Simulation summary

Compound	Case	Theory	Remark	Result
free pair of neutral gold and mercury atoms	in the lowest electronic state located	scalar-relativistic r²SCAN	-	energy of the next electron configuration found above the lowest (0.45 Å apart) 0.80 eV; energy of the next electron configuration found above the lowest (0.5 Å apart) 0.81 eV; energy of the next electron configuration found above the lowest (0.6 Å apart) 0.85 eV; energy of the next electron configuration found above the lowest (1.1 Å apart) 0.84 eV; energy of the next electron configuration found above the lowest (1.2 Å apart) 0.21 eV; energy of the next electron configuration found above the lowest (1.4 Å apart) 0.64 eV
InGaZnO4 (R3m) doped with aluminum to 4.9×10²⁰ atoms/cm³ (4% of the indium sites)	crystalline, Ga and Zn in distinct layers, ordered neutral dopants, lattice constants fixed at pristine r2SCAN values, SOC neglected	LAK on r²SCAN geometries	not checked against measurements	dopant scattering potential for electrons (rms matrix element times cell volume, between states 0.50 Å⁻¹ apart and 0.80 eV from the band edge) 32 eV Å³